Computed values

1. hexagonal KSrBe2(BO3)2F (P63/m): r²SCAN shifted to the HSE06 gap refractive index extrapolated to infinite wavelength 1.58, high-frequency dielectric constant 2.49, index of refraction at 589 nm 1.59, optical birefringence (λ → ∞) 0.039, optical anisotropy Δn (589 nm) 0.040, Abbe number (νd) 81